First-principles data

crystal & symmetry & system & functional & remark & result \\
\hline
corundum (aluminum(III) oxide) & - & vacancy–C defect pair (v$_{Al}$–C$_{Al}$), charge +3, spin 5/2, about C1 symmetry, nucleus: C with 3 O at 1.28 to 1.29 Å, part of the defect, 6.87 Å from the atom with the most spin & r²SCAN on HSE06 geometries & in a test radical the isotropic part was over 25% off the all-electron value & ¹³C Fermi contact term a -0.01 MHz; ¹³C anisotropic hyperfine parameter b (A∥ = a + 2b) 0.18 MHz \\
low quartz (silicon(IV) oxide) & - & Na–Ga defect pair (Na$_{i}$–Ga$_{Si}$), charge 0, atom: Ga with 4 O at 1.78 to 1.85 Å, part of the defect & HSE06 ΔSCF on r²SCAN geometries & such values missed their lab check, which had only other elements & Ga 2p binding energy minus that of gallium substituting for silicon in charge state -1 1.26 eV \\
GaAlAs$_2$ (P-4m2) containing 1.4×10²¹ Si atoms/cm³ in place of 12.5% of the Al atoms & - & neutral dopants arranged periodically in an ordered alloy, fixed undoped r2SCAN cell, without spin-orbit interaction & HSE06 on r²SCAN geometries & this method missed its lab check & c-axis optical effective mass of the undoped host at the same electron density in the rigid-band approximation 0.390 m_0; Drude effective mass transverse to the c axis of the dopant-free host with the same number of electrons in rigid bands 0.341 m_0 \\
2H-aluminium nitride & - & Si–O defect pair (Si$_{Al}$–O$_{N}$), charge 0, Cs symmetry, local vibrational mode: the 2nd highest of 2, mostly of atoms other than the defect's O and Si, in a phonon gap & HSE06 at r²SCAN's lattice & its lab check passed, but had no case like this & harmonic vibrational frequency 593 1/cm \\
hafnium zirconate (HfZrO$_4$) & Pc & Mg–F defect pair (Mg$_{Hf}$–F$_{O}$), polar orthorhombic phase, Hf and Zr in alternate (001) planes, charge 0, spin 1/2, on the O site with 1 Hf and 2 Zr at a mean 2.11 Å, about C1 symmetry, nucleus: Zr with 7 O at 2.01 to 2.27 Å, 2.27 Å from the atom with the most spin & DD-PBE0 on HSE06 geometries & this charge is never the stable one & e²qQ/h (⁹¹Zr) -34.4 MHz; net spin within the atom's Voronoi cell -0.010 electrons \\
single gas-phase pair of neutral La and Pb atoms & - & for the lowest-energy unrestricted determinant found & scalar-relativistic r²SCAN & - & net number of unpaired spins at a separation of 0.4 Å 1; net number of unpaired spins at a separation of 0.45 Å 1; net number of unpaired spins at a separation of 0.5 Å 1; net number of unpaired spins at a separation of 0.6 Å 1; net number of unpaired spins at a separation of 0.8 Å 1; net number of unpaired spins at a separation of 0.9 Å 5 \\
otherwise Cl-terminated Si(001)-(2×1) & - & reaction Si2Cl6(g) → Si2Cl5* + Cl* (dissociative adsorption) at the two atoms of one dimer (bare Si and bare Si), simulation cell of area 2.36 nm² & HSE06-D3(BJ)//r²SCAN+rVV10 with a ωB97M-V cluster correction & r2SCAN+rVV10 missed its lab check on barriers & forward barrier from the adsorbed state 0.68 eV; energy of the activated complex with the isolated reactants taken as zero -0.13 eV; reverse activation barrier E$_a$,r 2.19 eV; effective barrier (largest climb from any state to a later one along the reaction path) 0.68 eV \\
CaF2 & Fm-3m & vacancy of F next to a vacancy of F, charge 0, atom: F with 4 Ca at 2.33 to 2.41 Å, 2.6 Å from the defect & HSE06 ΔSCF on r²SCAN geometries & such values missed their lab check, which had only other elements; less sure, as charge may have moved towards the hole & F 1s binding energy shift with respect to the pristine bulk -0.25 eV \\
ZrO$_2$(-111) (monoclinic, hydroxylated, bridging OH at 4.5 nm⁻²) & - & As atom (bonded to 3 H, and to Zr of the surface) of intact adsorbed AsH3, at a coverage of 0.75/nm² & HSE06 ΔSCF on r²SCAN+rVV10 geometries & not checked against measurements & As 3d5/2 binding energy shift relative to As bonded to 3 H in gas-phase AsH$_3$ -0.90 eV \\
amorphous Ga-Zn oxide (Ga:Zn = 2:1) & - & O atom (bonded to 3 Ga; 3.97 Å from the defect) at an O vacancy (charge 0; the missing O was bonded to 2 Ga and 1 Zn; nearest metals Ga at 1.4 Å, Zn at 1.7 Å, Ga at 1.8 Å, Zn at 3.3 Å and Ga at 3.5 Å) & LAK on r²SCAN geometries & such values missed their lab check; a learned potential made the glass & ¹⁷O quadrupolar coupling constant C_Q 4.66 MHz \\
surface obtained by adding 6.1 I atoms per nm² to bare Cu(111) & - & recoil ejection of CuI from the surface, kick along the outward normal to the group CuI as a whole with ligands that it shared with its neighbours, which has 9 Cu-Cu and 2 I-Cu bonds to the surface and whose Cu lies 2.22 Å below the highest atom, 0.66 nm² cell at 0 K & PBEsol on r²SCAN geometries & the same calculation in r2SCAN missed its lab check on differences between elements' cohesive energies & unrelaxed removal energy of neutral CuI (all atoms fixed) 4.95 eV \\
clean wz-ZnO(10-10) surface & - & C atom (in C4H12NSi; bonded to 3 H and C; one of 2 alike) of the adsorbed product of the step SiH2(NEt2)2 → SiH2(NEt2)* + NEt2*, at a coverage of 0.75/nm² & r²SCAN+rVV10 & the product may have lower forms & bond distance R(C–H) 1.09 angstrom; C-C bond distance 1.52 angstrom; perpendicular height above the outermost heavy atom of the adsorbate-free substrate 2.6 angstrom \\